Formula  Case  Theory  Isotropic ¹⁴N hyperfine coupling a [MHz]  Axial ¹⁴N hyperfine coupling b (A∥ = a + 2b) [MHz]  Quadrupole coupling eQVzz/h of ¹⁴N [MHz]  Field-gradient asymmetry η  Net spin on the atom (in its Voronoi cell) [electrons]  Net s spin on the atom (in its PAW sphere) [electrons]
beta-silicon nitride  H_i–Vac_N pair, charge -3, spin 1/2, on the N site with 3 Si at a mean 1.74 Å, about Cs symmetry, nucleus: N with 3 Si at 1.68 to 2.06 Å, 2.06 Å from the atom with the most spin  HSE  38.7  1.83  -2.19  0.36  0.054  0.012